The etch step (*O)SiF3 + HF(g) + NH3(g) → *OH + NH3(g) + SiF4(g) (HF breaking the last Si-O back bond, with NH3 as the proton's relay; once the site has reacted with 2 HF) on amorphous SiO2 with 4.1 F per nm² (at the Si that starts bonded to F at 1.56, F at 1.57, F at 1.57 and O at 1.60 Å, whose 1.60 Å bond breaks, 1.45 nm² cell) was studied in r2SCAN+rVV10 (remark: one patch of a glass that a learned potential made; one site of one small amorphous model; the surface is metastable, as it has a lower form), where its length of the new O-H bond in the product equals 0.97 Å.
layered hexagonal (held flat) Al0.75Sc0.25N with C on 2.08% of the anion sites and O on 2.08% of the anion sites (stress-free, one quasi-random Al36Sc12CN46O cell) was studied in LDA (remark: not checked against measurements), where its lattice constant a equals 3.370 Å and its lattice constant c equals 4.224 Å.
Si3H8* → SiH3SiHSiH3* + H* on Ru/Si-terminated CsCl-type RuSi(110) with 14.4 Si/nm² preadsorbed (0.97 nm² cell) was studied in harmonic transition-state theory on r2SCAN+rVV10//rev-vdW-DF2 (remark: the same calculation in rev-vdW-DF2 missed its lab check on clean surfaces' barriers; the surface itself rearranges), where its log10 of the forward rate constant in s⁻¹ (200 °C) equals 5.8, its log10 of the forward rate constant in s⁻¹ (300 °C) equals 6.9, its log10 of the forward rate constant in s⁻¹ (400 °C) equals 7.6, its log10 of the backward rate constant in s⁻¹ (300 °C, per site at unit coverages) equals 3.4 and its log10 of the reaction probability per collision from the gas (300 °C) equals -5.6.
Within rev-vdW-DF2, the reaction MoO2(acac)2* + O* → MoO2(CH3C(O)CC(CH3)O)(acac)* + OH* on Mo(110) precovered with 4.6 O per nm² (1.75 nm² cell, acac: acetylacetonate) is found to have a C-H distance in the transition state (breaking bond) of 1.58 Å, a H-O distance in the transition state (forming bond) of 1.19 Å, a magnitude of the transition state's imaginary frequency (rigid slab) of 1325 cm-1, a net Bader charge on the adsorbate in the transition state of -3.31 e and a zero-point correction to the forward barrier of -0.15 eV.
A Pd-on-Ga substitution in zincblende GaP in F-43m, cubic (net spin 1 μB at charge -2 and 0 μB at charge -3) was studied in r2SCAN, where its mass-weighted displacement ΔQ between the charge states (-2/-3) equals 2.03 amu^½ Å and its largest displacement of an atom between the charge states (-2/-3) equals 0.08 Å.
Within HSE06 + one-dimensional multiphonon theory, interstitial Cu in α-Al2O3 in R-3c (net spin 0 μB at charge +1 and 1 μB at charge 0) (remark: one charge is never the lowest (negative U); the carrier changes its orbital on the way; from an extrapolated curve; other routes probably dominate; such values missed their lab check badly, and real capture can be far faster) is found to have a direct multiphonon capture cross-section at 300 K (electron capture at charge +1) of 1.1e-16 cm², a direct multiphonon capture cross-section at 150 K (electron capture at charge +1) of 8.4e-19 cm², a direct multiphonon capture cross-section at 450 K (electron capture at charge +1) of 1.1e-15 cm², a direct multiphonon capture coefficient at 300 K (electron capture at charge +1) of 2e-09 cm³/s and an activation energy of the capture cross-section near 300 K (electron capture at charge +1) of 0.17 eV.
The reaction SiH4(g) + NH2* → NH(SiH3)* + H2(g) (exchange with a surface group; the molecule's Si atom gives one of its own H atoms to the leaving group, and takes the surface's) at a surface Ga atom on otherwise bare GaN(10-10) (a neighbouring N bears H, 1.32 nm² cell) was studied in r2SCAN+rVV10 (remark: not checked against measurements; a higher saddle may lie on the way; the reference surface relaxed to a lower form; the saddle covers only a later part of the step; the surface rearranged as it relaxed), where its activation barrier (from the start of the path) equals 2.60 eV and its transition-state energy (relative to the separated reactants) equals 0.36 eV.
Within HSE06, As on Zr's site in monoclinic ZrO2 in P21/c (net spin 1 μB at charge 0 and 0 μB at charge -1) (remark: one charge is never the lowest (negative U)) is found to have a mass-weighted displacement ΔQ between the charge states (0/-1) of 2.45 amu^½ Å and a largest displacement of an atom between the charge states (0/-1) of 0.33 Å.
Within PBEsol, Co diffusion along the Σ19 (331)[1-10] symmetric tilt grain boundary in fcc Cu (remark: the same calculation in r2SCAN missed its lab check) is found to have a segregation energy from its most stable site in bulk Cu (negative if bound) of 0.00 eV.
Within RPBE on rescaled r2SCAN geometries, decohesion at a (10-10) layer of interstitial oxygen atoms in TaN in P-6m2, hexagonal (WC-type structure, 2.95 O per nm² or 1 per 4 primitive cells of the plane, neutral cell, cut between atomic planes 1.70 Å apart, with N outermost on one side and Ta on the other) (remark: not checked against measurements; may be of another magnetic state; the clean faces are a reconstruction, which may need heat to form) is found to have a change in the relaxed work of separation per O atom (its segregation energy from the crystal to the new surface, negative if it embrittles) of -2.42 eV, a relative change in the relaxed work of separation (from the pure crystal's) of -38.5 % and a relaxed work of separation (both faces together) of 1.792 J/m².
Si–N bond cleavage by F⁻ in the silicon nitride cluster model Si(OH)3-NH2 in aqueous solution (6 further explicit waters, etchant at 1 mol/L, associative path) was studied in B3LYP-D4/C-PCM (remark: this method missed its lab check; ωB97M-V's Si-N barriers are far below those from measured etch rates), where its Gibbs energy rise at 25 °C (between the two points that set ωB97M-V's barrier) equals 32.7 kJ/mol.
A vanadium-on-Al substitution in w-AlN (charge -1, spin 3/2, about C1 symmetry, nucleus: V with 4 N at 2.06 to 2.11 Å, part of the defect and with the most spin) was studied in HSE06 (remark: transition-metal guests' couplings missed their lab check; the orbital term is left out, and may be large), where its isotropic ⁵¹V hyperfine coupling a equals -87.8 MHz and its axial ⁵¹V hyperfine coupling b (A∥ = a + 2b) equals 10.4 MHz.
Sn at an interstitial site in NbSi2 in P6_222, hexagonal was studied in optB86b-vdW on r2SCAN geometries (remark: not checked against measurements; it pushes an atom of Si off its site), where its solution energy (against bulk Sn) equals 4.39 eV.
Within RPBE on r2SCAN geometries, Ti at an interstitial site in Ni3Si in Pm-3m, cubic (remark: not checked against measurements; it pushes an atom of Ni off its site) is found to have a solution energy (against bulk Ti) of 2.63 eV.
breakdown of CH2C(N)NC already adsorbed on Al/Ru-terminated RuAl(110) into CH2CN* and CN* was studied in harmonic transition-state theory on RPBE//rev-vdW-DF2, where its log10 of the forward rate constant in s⁻¹ (200 °C) equals 5.7, its log10 of the forward rate constant in s⁻¹ (300 °C) equals 7.3, its log10 of the forward rate constant in s⁻¹ (400 °C) equals 8.4 and its log10 of the backward rate constant in s⁻¹ (300 °C, per site at unit coverages) equals 6.1.
An O atom (bonded to 4 Ga; to 3 Ga without the defect; 3.77 Å from the defect) at interstitial H (charge -1; as H on metal; nearest metals Ga at 1.6 Å, Ga at 1.8 Å, Ga at 2.8 Å, Ga at 2.9 Å and Ga at 3.0 Å) in amorphous Ga2O3 was studied in HSE06 on r2SCAN geometries (remark: such values missed their lab check; a learned potential made the glass; usually not the lowest form at this charge), where its quadrupole coupling C_Q of ¹⁷O equals -1.73 MHz.
Within LDA on r2SCAN+rVV10 geometries, a substrate-free ZrO2 film with a thickness of 6 cation layers, cut parallel to the (100) plane of the polar Pca21 crystal (polar axis c, 1×2 cell, bare, doped with 1 Be for Zr and 1 O vacancy per 51 Å² cell, dopants in the second cation layer) (remark: the same calculation in r2SCAN+rVV10 missed its lab check; the doped film is only metastable with the dopants in the middle; includes a rearrangement of a face with the dopants in the middle) is found to have a segregation energy from the film's middle (negative if favorable) of -0.917 eV per Be.
Within r2SCAN, a Mg-on-Ge substitution in quartz-type GeO2 (net spin 0 μB at charge 0 and 1 μB at charge -1, in a metastable form at charge -1) (remark: it has rearranged away from the named sites; one vibration describes it poorly; such barriers missed their lab check, and real ones can be far lower) is found to have a classical capture barrier from the configuration-coordinate curves (hole capture at charge -1) of 1.33 eV.
Within RPBE on rescaled rev-vdW-DF2 geometries, H_Mo in MoSi2(10-11) (hexagonal, Si termination, site depth 1.7 Å) (H sits at the side of the vacancy, whose formation is included) (remark: the same calculation in rev-vdW-DF2 missed its lab check on pure metals; metastable, as the impurity lies lower away from the site) is found to have a substitution energy (H taken from gaseous ½ H2, Mo returned to solid Mo) of 2.54 eV and a segregation energy (from the like site 4.6 Å deep, negative if this site is favored) of -1.00 eV.
the aqueous cleavage of the Ge-O bond of GeH(SiH3)2-OH (a cluster model of SiGe) by HF2⁻ (3 further explicit waters, etchant at 1 mol/L, associative path) was studied in ωB97M-V/C-PCM//B3LYP-D4 (remark: this method missed its lab check), where its Gibbs energy of the reactant complex relative to the separated reactants (25 °C) equals 22.5 kJ/mol, its Gibbs energy of the first intermediate relative to the separated reactants (adduct, 25 °C) equals 33.3 kJ/mol, its Gibbs energy of the second transition state relative to the separated reactants (2 H transfers, 25 °C) equals 50.3 kJ/mol, its Gibbs energy of the second intermediate relative to the separated reactants (adduct, 25 °C) equals 20.4 kJ/mol and its Gibbs energy of the product complex relative to the separated reactants (25 °C) equals 8.8 kJ/mol.
a-SiOₓ with x = 1.75 and one extra La atom (charge +1, mean over cells) was studied in r2SCAN (remark: not checked against measurements; the glass is a bond-switching model; a lower path may be missing), where its barrier to migrate 10 Å from its lowest site equals 2.91 eV.
Within r2SCAN+rVV10, the etch step HF(g) → F (on 1 Zn) + H (on 1 S), with the surface's Zn-S parted (HF splitting its H-F bond, starting over Zn and S) on zinc blende ZnS(110), unpassivated (1.22 nm² cell) (remark: not checked against measurements) is found to have an adsorption energy before reaction (negative if bound) of -0.64 eV and an energy of the same dissociation (from the separated reactants to its lowest product found, which may be bonded otherwise than in the equation) of 0.12 eV.
Within HISS, O on As's site next to a vacancy of As in zinc-blende GaAs in F-43m (net spin 0 μB at charge 0 and 1 μB at charge -1) (remark: one charge is never the lowest (negative U); the same atoms are lower as another defect) is found to have a mass-weighted displacement ΔQ between the charge states (0/-1) of 4.30 amu^½ Å and a largest displacement of an atom between the charge states (0/-1) of 0.44 Å.
Within r2SCAN, an O atom (neighbours Ga at 1.83 Å (which has 4 O), Ga at 1.89 Å (4 O), Zn at 1.93 Å (4 O)) in amorphous gallium zinc oxide with an atomic Ga:Zn ratio of 1:2 (defect-free, quenched sample 3) (remark: not checked against measurements; a learned potential made the glass) is found to have an initial-state O 1s binding-energy shift (relative to its element's mean in the defect-free film) of -0.20 eV.
the reaction Pt(CH3)3(Cp)* → Pt(cyclo[CCHCHCHCH])(CH3)3* + H* on Pt(111) was studied in RPBE//rev-vdW-DF2 (remark: the barrier may be too low, as DFT didn't follow the whole path; the reactant is unbound in this method, so this means little), where its activation barrier from the adsorbed reactant equals 0.57 eV.
Within G0W0@ωB97X-D3(BJ)//ωB97X-D3(BJ), gaseous InMe(acac) (name: (acetylacetonato)(methyl)indium) (remark: not checked against measurements) is found to have a binding energy of occupied level 7 (counted from the highest, with levels of like energy grouped) of 11.8 eV, a binding energy of occupied level 8 (counted from the highest, with levels of like energy grouped) of 12.4 eV, a binding energy of occupied level 9 (counted from the highest, with levels of like energy grouped) of 13.1 eV, a binding energy of occupied level 10 (counted from the highest, with levels of like energy grouped) of 13.6 eV, a binding energy of occupied level 11 (counted from the highest, with levels of like energy grouped) of 13.7 eV and a binding energy of occupied level 12 (counted from the highest, with levels of like energy grouped) of 14.3 eV.
Within r2SCAN+rVV10, HfO2 in the tetragonal P42/nmc phase with 6.25% strontium and 12.5% niobium substitution on the cation sublattice (stress-free, one quasi-random Hf26Nb4Sr2O64 cell) (remark: the tetragonal cell is distorted, and is tetragonal only on average) is found to have a mean Bader charge of Nb of 2.86 e, a mean Bader charge of Hf of 2.73 e, a mean Bader charge of Sr of 1.60 e and a mean Bader charge of O of -1.34 e.
The band of the symmetric Si-C stretch of CH bonded to three Si (mixed with the Si-P stretch of PH2 bonded to Si; one mode per cell) at the reacting site after the step PH3(g) → PH2* + H* (at the two atoms of one dimer (bare Si and bare C)) on clean (2 × 1) Si(001) surface (2.4 nm² cell) was studied in r2SCAN+rVV10 (remark: not checked against measurements; the product may have lower forms; less sure, as it couples to atoms that were held), where its infrared intensity (per cell, field normal to the surface) equals 5.6 km/mol.
the monocation [Mo(C6H4O2)(H2O)4]⁺ in water solution (octahedral, quartet, ligand bound by 2 phenolic O; ligand, in any protonation state: catecholate) was studied in B3LYP-D4/C-PCM with 12 explicit outer waters, where its mean bond length from Mo to the ligand's phenolic O equals 2.079 Å, its mean bond length from Mo to water equals 2.163 Å, its number of hydrogen bonds donated to the outer waters equals 8 and its number of hydrogen bonds accepted from the outer waters equals 5.
An O atom (bonded to 3 Ga; 3.94 Å from the defect) at an O vacancy with one H 2.9 Å away (charge -1; as H on metal; the missing O was bonded to 3 Ga; the metals nearest to the vacant site are Ga at 1.5 Å, Ga at 1.6 Å, Ga at 2.1 Å, Ga at 3.1 Å and Ga at 3.5 Å) in amorphous gallium zinc oxide with an atomic Ga:Zn ratio of 5:1 was studied in LAK on r2SCAN geometries (remark: such values missed their lab check; a learned potential made the glass; metals trap two of the electrons), where its quadrupole coupling C_Q of ¹⁷O equals 5.38 MHz.
Within RPBE//rev-vdW-DF2, CH2CH* + O* → CH2C* + OH* on Rh(100) is found to have an activation barrier from the separately adsorbed reactants of 0.88 eV.
Within ωB97M-V//r2SCAN+rVV10, NH2 on a fluorinated bixbyite Y2O3(111) slab with 9.3 surface F per nm² (coverage 0.52 per nm², intact) (remark: not checked against measurements; one of several forms of this termination) is found to have an adsorption energy (negative if bound) of -0.80 eV.